crystal & space group & case & method & remark & isotropic component of the ¹⁷⁷Hf hyperfine tensor [MHz] & dipolar ¹⁷⁷Hf hyperfine coupling constant T (A∥ = a$_{iso}$ + 2T) [MHz] \\
\hline
monoclinic HfO2 & P21/c & Mo on Hf's site, charge +1, spin 1/2, about C1 symmetry, nucleus: Hf with 7 O at 2.04 to 2.23 Å, 3.41 Å from the atom with the most spin & PBEsol on HSE06 geometries & hardly checked against measurements for such a metal; the isotropic part lacks core polarization & 27.8 & 1.32 \\
HfSiO4 & I41/amd & B on Si's site, charge +1, spin 1, about C2v symmetry, nucleus: Hf with 8 O at 2.11 to 2.28 Å, 3.99 Å from the atom with the most spin & PBEsol on HSE06 geometries & a lower, rearranged state exists; another electronic state than HSE06's; the isotropic part lacks core polarization & -3.03 & -0.01 \\